Calculated properties

CrTi5ZrN7 (R3m)
functional: DFT (LDA)
magnetic moment: 0.15 μB/atom

WMo2TiSe8 (No. 156), +1.2% uniaxial strain along [11-20]
functional: BEEF-vdW
density of states within about 0.4 eV of the Fermi level: 0.203 states/eV per atom
energy relative to the unstrained cell: 1.220 meV/atom
uniaxial stress, positive in tension: 1.489 GPa

Mn3Pt5 (No. 10), +1% biaxial strain in the (001) plane, other dimensions held
functional: DFT (r2SCAN)
density of states within about 0.4 eV of the Fermi level: 0.517 states/eV per atom
largest spin moment on one atom: 4.006 μB

Sn4Se3SC4N4F4 (No. 6), -0.75% biaxial strain in the (001) plane
functional: B3PW91
computed band gap: 3.72 eV